First-principles data

LaCuSi in P-6m2
functional: r²SCAN
C_abs/V of a small sphere in water (400–700 nm): 17 μm²/μm³
C_abs/V of a small sphere in water (700–1350 nm): 6.6 μm²/μm³

CaMg10Ag2 in Fmmm
functional: r²SCAN
C_abs/V of a small sphere in water (400–700 nm): 12 μm²/μm³
C_abs/V of a small sphere in water (700–1350 nm): 2.6 μm²/μm³